Calculated properties

B3LYP-D4/C-PCM predicts that the H₃PO₄-assisted aqueous reaction of H2O with the ring cluster SiF₂NH(SiH₂NH) (a model of silicon nitride) that breaks the Si–N bond of SiF₂-NH (extra explicit waters: 3, etchant: 1 M, mechanism: associative) (remark: this method missed its lab check; another path, with a much lower barrier, may be taken instead; ωB97M-V's Si-N barriers are far below those from measured etch rates) has a Gibbs energy rise at 25 °C (between the two points that set ωB97M-V's barrier) of 58.4 kJ/mol.
r²SCAN+rVV10 predicts that the reaction In-O + H2S → In-SH + H-O of one molecule with one In-O bond in amorphous phase of In₂O₃ (for one 2.36 Å bond chosen for a low-energy transition state, attacked In bonded to 6 O, leaving O bonded to 4 In at 93°, 93° and 134° to that bond) (remark: a learned potential made the glass; other bonds change too; the molecule falls apart with no barrier) has a zero-point correction to the reaction energy (from the free gas and the empty glass) of 0.19 eV.
HSE06 on r²SCAN geometries gives V-doped 4H-SiC (P6₃mc, 1.3×10²¹ cm⁻³, 2.78% of C sites substituted) (periodic array of neutral dopants, hexagonal site beside 4 Si, at the undoped r2SCAN lattice, site symmetry m, no SOC) (remark: not checked against measurements; another form is close in energy, and other methods may prefer it) a mean energy of the second-lowest majority-spin V d level in the conduction band (above the valence band edge) of 4.91 eV, a bottom of the second-lowest majority-spin V d level in the conduction band (above the valence band edge) of 4.76 eV, a top of the second-lowest majority-spin V d level in the conduction band (above the valence band edge) of 5.13 eV, a filling of the second-lowest majority-spin V d level in the conduction band of 0.0 % and a share on V of the second-lowest majority-spin V d level in the conduction band of 37 %.
r²SCAN on r²SCAN+rVV10 geometries predicts that an O atom (bonded to H and C; donating an H bond to O) of intact adsorbed acetic acid on fluorinated (001)-oriented m-HfO₂ slab with 7.6 bridge-bonded F atoms per nm² (coverage = 0.95/nm2) (remark: one of several forms of this termination; the surface is metastable, as it has a lower form) has a Bader charge of O (ground state) of -1.22 e, a Bader charge of O (with the core hole, counting its charge) of -0.70 e and an adsorbate's gain of Bader electrons with the core hole (which overstates the charge transfer) of 0.16.
r²SCAN+rVV10 gives polar orthorhombic (Pca21) ZrO2 with Sr on 6.25% of the cation sites and Ta on 12.5% of the cation sites (stress-free, one quasi-random Zr26Ta4Sr2O64 cell) a mean Born effective charge of Ta of 6.29 e, a mean Born effective charge of Zr of 5.40 e, a mean Born effective charge of Sr of 2.64 e and a mean Born effective charge of O of -2.67 e.
HSE06 on r²SCAN geometries gives an O atom (bonded to 1 In, 2 Ga and 1 Zn; 3.43 Å from the defect) at interstitial H (charge +1; as a hydroxyl; nearest metals Ga at 2.3 Å, In at 2.6 Å, Ga at 2.8 Å, Ga at 2.8 Å and Ga at 2.9 Å) in amorphous In-Ga-Zn oxide (In:Ga:Zn = 1:2:1) (remark: such values missed their lab check; a learned potential made the glass) a quadrupole coupling C_Q of ¹⁷O of 2.36 MHz.
TASK predicts that interstitial O near the interface of amorphous Al2O3 on bixbyite In2O3(001) (0.4 Å into the amorphous Al2O3 from interface 2, bonded to 2 Al + 1 In at charge +2, bonded to 4 Al at charge -2) (remark: one site in one model; a metastable level in HSE06; the defect moves or rebonds away from this site; its depth differs with its charge; the same calculation in HSE06 missed its lab check) has a transition level above valence band of bixbyite In2O3 (0/-1) of 1.66 eV and a transition level above valence band of bixbyite In2O3 (-1/-2) of 1.61 eV.
r²SCAN ΔSCF gives Ti substituting for Zr complexed with La substituting for Zr (Ti_Zr–La_Zr) in monoclinic zirconia (charge -1, atom: O with 1 Ti at 1.81 Å, 1 Zr at 2.16 Å and 1 La at 2.35 Å, 1.8 Å from the defect) (remark: such values missed their lab check) a core-level O 1s binding-energy shift (relative to the same site in the perfect crystal) of -0.12 eV, a core-level O 1s binding-energy shift (relative to the mean over O's sites in the perfect crystal) of -0.35 eV, an initial-state part of the O 1s shift (relative to the same site in the perfect crystal) of 0.08 eV and a final-state (screening) part of the O 1s shift (relative to the same site in the perfect crystal) of -0.20 eV.
DD-RSH-CAM gives Sr substituting for Al (Sr_Al) in luzonite-type Ga₀.₇₅Al₀.₂₅As (alloy with an ordered atomic arrangement) (remark: a lower state may be missing; this method missed its lab check) a lowest stable charge of -1 e.
a mean-field microkinetic model on RPBE//rev-vdW-DF2 (worse than guessing on published processes) predicts that thermal AB-cycle ALD of Mo₅Si₃ (A = MoO₂Br₂, B = SiH₂I₂) on Si-terminated Mo₅Si₃(110) (doses: 10 Pa for 2 s then 100 Pa for 10 s, with 5 s purges) (remark: this model missed its lab check; some by-products' volatility is assumed; saturation is unsure, as dense layers rebuild the surface; no growth of Mo5Si3, with solid SiO2 favoured; that may be false, as this functional puts deposition too far uphill) has a net Mo growth per cycle (100 °C) of 0.0055 atoms/nm², a net Si growth per cycle (100 °C) of 0.011 atoms/nm², a net Mo growth per cycle (200 °C) of 0.00 atoms/nm², a net Si growth per cycle (200 °C) of 0.00 atoms/nm², a net Mo growth per cycle (300 °C) of 0.00 atoms/nm² and a net Si growth per cycle (300 °C) of 0.00 atoms/nm².
DFT (r2SCAN) predicts that Si substituting for Al complexed with C substituting for N (Si_Al–C_N) in wurtzite aluminum nitride (charge state +1, Cs symmetry) has a bond length C-Si (at the defect) of 1.823 Å, a mean distance from Si to 3 N neighbours (for the defect's Si) of 1.784 Å and a net spin moment of 1 μB.
r²SCAN+rVV10 gives an F atom (bonded to P; one of 3 alike) of intact adsorbed PF3 on pristine Cu(111) (coverage = 1.14/nm2) a bond length F-P of 1.56 Å and a height above the adsorbate-free surface's top heavy atom of 3.0 Å.